Computed values

HZO (HfZrO4) in Pc, #7, tungsten-hydrogen pair (W_{Hf}–H_{i}), spin-polarized, total moment 2 μB at charge state -1 and 1 μB at charge state -2, not the lowest-energy structure but a metastable one at charge state -1; DD-r²SCAN + one-dimensional multiphonon theory with HSE06 coupling (remark: from an extrapolated curve; such values missed their lab check badly, and real capture can be far faster); direct multiphonon capture cross-section at 300 K (electron capture at charge -1) 3.2e-16 cm²
F diffusion in bulk hcp Ru; DFT (r2SCAN) (remark: this method missed its lab check); energy of the substitutional F above the most stable state of F there 0.00 eV; energy of the interstitial F above the most stable state of F there 1.39 eV
otherwise H-covered Si(001)-2×1 with rebonded SB steps, reaction Cl* + H* → HCl(g) (recombinative desorption) at two neighbouring rebonded atoms at a step's foot (Si-Cl and Si-H), 4.73 nm² cell; r²SCAN+rVV10; zero-point correction to the reaction energy (to the separated products) -0.08 eV
α-cristobalite SiO2(101) with 4.9 single silanols per nm², band of the antisymmetric O-C stretch of CH bonded to two O (one mode per cell) at the reacting site after the step O-HfCl3* + HCOOH → O-HfCl2(O2CH)* + HCl (earlier: HfCl4 binds at O-H and loses Cl as HCl), 1.6 nm² cell; rev-vdW-DF2 (remark: not checked against measurements; the product may have lower forms); infrared intensity (per cell, field normal to the surface) 68 km/mol
S-adsorbed ZrN(100) (θ = 1.2 S/nm², initially adsorbate-free surface), removal of one surface atom as Zr(g), surface unit cell of 0.84 nm²; r²SCAN+rVV10 (remark: not checked against measurements; an upper bound); removal energy (at the easiest site found, with any ligands taken from the surface) 9.12 eV
monoclinic ZrO2 in P21/c, Ca on Zr's site next to N on O's site, in its lowest form at each charge; DD-r²SCAN (remark: the supercell may bias an open shell's anisotropy; not checked against measurements); lowest principal value of the elastic dipole (positive if it expands the crystal) (charge +1, Fermi level at the valence band top) 10.0 eV; middle principal value of the elastic dipole (positive if it expands the crystal) (charge +1, Fermi level at the valence band top) 12.5 eV; highest principal value of the elastic dipole (positive if it expands the crystal) (charge +1, Fermi level at the valence band top) 17.9 eV
silicon vacancy close to the Si(001)/Si3N4 interface, 3.8 Å deep in Si, measured from interface 1; TASK (remark: one site in one model; the defect moves or rebonds away from this site; includes a wider rearrangement of the stack; its rebonding leaves an atom further out short of a bond; the same calculation in HSE06 missed its lab check); transition level above valence band of Si (-1/-2) 0.70 eV
InP in F-43m, recoiling In atom, bonded to 4 P, 144-atom cell at 0 K, kicked along [0.27 -0.77 1], 48° from pointing at a bonded neighbour, on a line that passes 1.0 Å from the In atom 4.0 Å ahead, one trajectory after a recoil of 15.7 eV; RPBE on r²SCAN geometries (remark: not checked against measurements); energy stored in the relaxed damage 4.85 eV
sinoite (disilicon dinitride oxide), aluminum-aluminum pair (Al_{Si}–Al_{Si}), charge -1, spin 1/2, about C1 symmetry, nucleus: O with 2 Si at 1.62 to 1.63 Å, 2.71 Å from the atom with the most spin; PBEsol on HSE06 geometries; isotropic ¹⁷O hyperfine coupling a -2.06 MHz; axial ¹⁷O hyperfine coupling b (A∥ = a + 2b) -5.15 MHz; quadrupole coupling eQVzz/h of ¹⁷O -4.89 MHz; net spin on the atom (in its Voronoi cell) 0.030 electrons
single Pt impurity atom in fluorosilicate glass (FSG) (SiOF) with 7% F, total charge -1, EF halfway between the band edges, sample mean over cells with the metal at each cell's lowest-energy site; DFT (r2SCAN) (remark: not checked against measurements; the glass is a bond-switching model); solution energy (against bulk Pt) 5.29 eV; solution energy (against a free Pt atom) -0.37 eV
fcc Cu Σ5(310)[001] symmetric tilt grain boundary with substitutional Mg, coverage of 1 Mg per 0.20 nm² of grain boundary, loaded in tension perpendicular to the boundary at 0 K without Poisson contraction, 40-site bicrystal supercell with a smallest lateral dimension of 3.6 Å and boundaries separated by 12 Å, strain referenced to the pristine bicrystal's length; DFT (r2SCAN) (remark: not fully relaxed); radius of the largest void, to the nearest nucleus (at 27% strain) 3.3 Å; largest lateral slip between neighbouring atoms (at 27% strain) 3.2 Å
amorphous In-Ga-Zn-O (In:Ga:Zn = 10:1:1), O atom (neighbours Zn at 1.90 Å (which has 5 O), In at 2.13 Å (5 O), In at 2.14 Å (6 O)), quenched structure 5, no defects, broadening of 1 eV, energy axis shifted so the ZnO peak matches experiment; r²SCAN with half a core hole (remark: such values missed their lab check; a learned potential made the glass); onset of the O K-edge absorption (where the cross-section reaches 0.25 Mb) 530.65 eV; centroid of the O K-edge absorption (over 528 to 548 eV) 538.40 eV; peak energy of the O K-edge absorption (1st of 4 peaks) 533.3 eV; peak energy of the O K-edge absorption (2nd of 4 peaks) 536.1 eV; peak energy of the O K-edge absorption (3rd of 4 peaks) 538.5 eV; peak energy of the O K-edge absorption (4th of 4 peaks) 545.3 eV
amorphous In-Ga-Zn-O (In:Ga:Zn = 2:3:1), O atom (bonded to 2 Ga and 1 Zn; 2.74 Å from the defect) at an O vacancy holding one H (charge +1; as H on metal; the missing O was bonded to 2 Ga and 1 Zn; nearest metals Ga at 1.7 Å, Zn at 2.2 Å, Ga at 2.2 Å, Zn at 2.8 Å and Ga at 3.2 Å); DFT (r2SCAN) (remark: such values missed their lab check; a learned potential made the glass; includes a lasting rearrangement of the glass); quadrupole coupling C_Q of ¹⁷O 4.79 MHz; field-gradient asymmetry η 0.54
β-silicon nitride in P63/m, #176, boron-germanium pair (B_{Si}–Ge_{Si}), charge state 0, total spin 1/2, point group approx. Cs; hybrid DFT (HSE06); net spin on all the B atoms -0.01 electrons; net spin on all the Ge atoms -0.01 electrons; net spin on all the N atoms 1.02 electrons; net spin on all the Si atoms 0.00 electrons
Ga-terminated GaAs(001)/Al2O3 heterostructure, O atom (bonded to 1 Al at 1.78 Å and 2 Ga at 1.87 to 2.08 Å; 2.1 Å from the defect's centre; 0.4 Å into the amorphous Al2O3 from the interface) at a Ga dangling bond (backed by two As and one O) (charge -1; 0.1 Å into the GaAs from the interface) in a stack; HSE06 ΔSCF (remark: atoms' shifts narrowly missed their lab check; one small model of the interface); core-level O 1s binding-energy shift (relative to the same atom without the defect) -1.08 eV
a bilayer of GaSe-type Ga2SSe (S-Ga-Ga-Se from the bottom) midway between AbbA BaaB and AbbA CbbC stacking, sites lettered from the bottom, anions in capitals; rev-vdW-DF2 (remark: not checked against measurements); electrostatic potential step (vacuum above minus below) 501.8 mV
amorphous In-Ga-Zn-O (In:Ga:Zn = 1:4:1), O atom (bonded to 3 Ga; 3.12 Å from the defect) at an O vacancy (charge +2; the missing O was bonded to 1 In, 1 Ga and 1 Zn; nearest metals Zn at 2.2 Å, In at 2.4 Å, Ga at 2.7 Å, Ga at 3.2 Å and Ga at 3.8 Å); DFT (r2SCAN) (remark: such values missed their lab check; a learned potential made the glass); quadrupole coupling C_Q of ¹⁷O 5.28 MHz; field-gradient asymmetry η 0.24
bare Co(0001), surface Co atom (bonded to 9 Co, and to S of the adsorbate; 0.1 Å above the adsorbate-free surface's top heavy atom; one of 3 alike) beside reacted SOCl2 (split into S (on Co), O (on Co) and 2 × Cl (on Co)), coverage 1.19 per nm²; r²SCAN on r²SCAN+rVV10 geometries (remark: other products may be lower); Bader charge of Co (ground state) 0.14 e; Bader charge of Co (with the core hole, counting its charge) 0.00 e; local spin moment of Co (ground state) 1.78 μB; local spin moment of Co (with the core hole) 0.45 μB; range of the initial-state Co 2p3/2 shifts over the like atoms (highest less lowest) 0.06 eV
cristobalite-like GeSe2 in I-42d, interstitial Ta; DD-RSH-CAM (remark: a lower state may be missing; a charge may not be stable; a further charge may be stable; this method missed its lab check); lowest stable charge -5 e
Nb6 cluster adsorbed on the bare TiN(111) surface with Ti termination, energetically best arrangement flat on the substrate; DFT (PBEsol) (remark: the slab's magnetism may be an artefact); shortest Nb-Nb distance within the cluster 2.37 Å; shortest distance to a surface Ti atom 2.53 Å; net Bader charge on the cluster -2.19 e; net Hirshfeld spin moment on the cluster 0.0 μB; adhesion energy against the free cluster frozen in this shape (positive if bound) 18.95 eV
Ni3Si in Pm-3m, Rh migration by the interstitial mechanism; DFT (r2SCAN) (remark: not checked against measurements); migration barrier (within the (010) plane) 1.35 eV; migration barrier (in all three dimensions) 1.48 eV; solution energy at the highest saddle (against bulk Rh) 5.10 eV
MoS2 multilayer (N = 5) with AbA BcB CbC AcA CbC layer registry, atomic planes listed from the bottom, A/B/C for anions and a/b/c for cations; rev-vdW-DF2 (remark: not checked against measurements; this method probably binds layers somewhat too strongly); interlayer binding energy (per interface) 22.69 meV/Å²
Br segregant at the N-terminated Cu(111)/TiN(111) coincidence interface, solute coverage 1 atom per 0.66 nm², 4:3 coincidence cell, 30° rotation, TiN strained -2.4% and -2.4%; DFT (PBEsol) (remark: the same calculation in r2SCAN missed its lab check; an idealized interface, with no sites tried inside the TiN); Rice-Wang change in the work of separation per solute atom (negative if embrittling) (solute on the TiN fracture surface) -3.18 eV
amorphous GaZnO_x (Ga/Zn = 2/1), Ga atom (bonded to 4 O; 3.28 Å from the defect) at an O vacancy (charge +2; the missing O was bonded to 2 Ga and 1 Zn; nearest metals Zn at 1.8 Å, Ga at 2.1 Å, Ga at 2.6 Å, Zn at 3.0 Å and Ga at 3.3 Å); LAK on r²SCAN geometries (remark: such values missed their lab check; a learned potential made the glass); quadrupole coupling C_Q of ⁷¹Ga -12.7 MHz
Si dangling bond (backed by two O and one Si) with Al in place of the Si near the interface of SiO2 on Si(110), distance from interface 1 into the amorphous SiO2: 1.4 Å; hybrid DFT (HSE06) (remark: one site in one model; a hybrid's energy for a metal is a doubtful reference; not checked against measurements); passivation reaction energy (negative if exothermic) exchanging atoms with fcc Al and Si (Fermi level at mid-gap of Si) -1.47 eV
subsurface S interstitial at the Rh(211) stepped surface, S in its lowest-energy position at depths up to 2.15 Å, 1.4 atoms nm⁻²; BEEF-vdW on rescaled rev-vdW-DF2 geometries (remark: the same calculation in rev-vdW-DF2 missed its lab check on pure metals; a host atom moved far off its site); absorption energy (S taken from gaseous H2S minus H2, negative if exothermic) 0.07 eV; energy relative to S on the surface 2.37 eV
TiN(111)/Hf0.5Zr0.5O2/TiN(111) heterostructure with an orthorhombic Hf0.5Zr0.5O2 layer, O atom (bonded to 2 Hf at 2.06 to 2.11 Å and 1 Zr at 2.07 Å; 2.4 Å from the defect's centre; 3.6 Å into the orthorhombic Hf0.5Zr0.5O2 from the electrode's outer plane that the polarization points away from) at F on O's site (1.4 Å outside the electrode's outer plane that the polarization points away from) in a stack; r²SCAN ΔSCF (remark: atoms' shifts narrowly missed their lab check; one small model of the interface; atoms move off their sites; the stack's own moments are left out); core-level O 1s binding-energy shift (relative to the same atom without the defect) -0.10 eV
Si on Hf's site near the interface of amorphous HfO2 on amorphous InGaZn4O7, 2.5 Å into the amorphous HfO2 from interface 1, at a site bonded to 7 O; TASK (remark: one site in one model; includes a wider rearrangement of the stack; involves a charge at which the stack's own anions bond to each other; not converged with the cell's size; the same calculation in HSE06 missed its lab check); effective correlation energy U (charge +1) -0.10 eV
NbSi2 in P6222, free-standing 0.79 nm thick (10-10) film, 11 atomic layers, both faces Si-terminated and cut 0.66 Å above the next Si layer; PBEsol on rescaled r²SCAN geometries; density of states at the Fermi level 0.466 states/(eV atom)
antiferrodistortive strontium titanate, rhodium atom occupying a titanium lattice site (Rh_{Ti}), charge +1, spin 1, about C1 symmetry, nucleus: O with 1 Ti at 1.92 Å, 1 Rh at 1.99 Å and 2 Sr at 2.71 Å, 1.99 Å from the atom with the most spin; PBEsol on HSE06 geometries (remark: some of the distortion may be the host's own); isotropic ¹⁷O hyperfine coupling a -0.05 MHz; axial ¹⁷O hyperfine coupling b (A∥ = a + 2b) -2.31 MHz; quadrupole coupling eQVzz/h of ¹⁷O -4.84 MHz; net spin on the atom (in its Voronoi cell) 0.027 electrons
wurtzite gallium nitride, scandium-vacancy pair (Sc_{Ga}–V_{Ga}), charge -2, spin 1/2, about C1 symmetry, nucleus: Ga with 4 N at 1.95 Å, 3.49 Å from the atom with the most spin; r²SCAN on HSE06 geometries; quadrupole coupling eQVzz/h of ⁶⁹Ga 1.98 MHz; net spin on the atom (in its Voronoi cell) -0.002 electrons
layered hexagonal phase of Al0.75Sc0.25N with silicon on 6.25% of the cation sites and a compensating cation-vacancy concentration of 2.08% of those sites, constrained to stay flat, +1% biaxial strain relative to the wurtzite phase's (0001) plane, one Al32Sc12Si3N48 SQS cell; r²SCAN+rVV10; effective coordination number of Al 3.7; mean bond length of Al 1.874 Å; effective coordination number of Sc 4.5; mean bond length of Sc 2.052 Å; effective coordination number of Si 3.3; mean bond length of Si 1.720 Å